| Formula | Space group | Case | Method | Remark | Density of states within about 0.4 eV of the Fermi level [states/eV per atom] |
|---|---|---|---|---|---|
| orthorhombic GeSi6C | Pmm2 | - | SG4 | - | 0.114 |
| monoclinic TaNb5S8 | Pm | - | LDA | - | 0.442 |
| trigonal Hf3Se4Te2 | P3m1 | neutral v_Te (site 2 of 2), 36-atom cell | HSE06+D3(BJ) | - | 0.171 |
| orthorhombic TaW5Mo | Fmm2 | vanadium-for-W substitution (site 1 of 5), 5% V | r²SCAN | - | 0.430 |
| cubic MoZn6 | Fm-3m | Au_Zn, 1 in 24 | GGA-PBEsol | - | 0.626 |
| rhombohedral Y2IrNi3 | R-3m | neutral v_Ir, 24-atom cell | M11-L | - | 0.747 |
| monoclinic Ta2PdSe6 | C2/m | neutral v_Pd, 45-atom cell | vdW-DF-C09 | - | 0.277 |
| BaAgAlGe2 | I-4m2 | - | GGA-PBEsol | doubtful: it relaxed to a cell whose proportions differ from the given one's by over 8% | 0.372 |
| triclinic IrRh2Al8 | P1 | - | r2SCAN+SOC | - | 0.316 |
| orthorhombic IrSn | Cmcm | - | r²SCAN | - | 0.400 |
| CoCN2 | P63/mmc | neutral C-on-N antisite, 32-atom cell | GGA-PBEsol | - | 0.425 |
| tetragonal TiPd2 | I4/mmm | Lu_Pd, 1 in 18 | r2SCAN+SOC | - | 0.534 |
| trigonal Y2HfN3 | P-3m1 | neutral v_N (next to 3 Hf and 3 Y), 24-atom cell | r²SCAN | - | 0.222 |
| orthorhombic BaPtAuAs2 | Cmme | Sr_Ba, 1 in 6 | r²SCAN | - | 0.284 |
| CaZn4Ge3 | P4/mmm | neutral Ge vacancy (8-fold site), 32-atom cell | HSEsol | doubtful | 0.207 |
| trigonal Ge3Si7C2 | P3m1 | neutral Ge_Si (site 1 of 7), 36-atom cell | GFN1-xTB (tight binding) | - | 0.140 |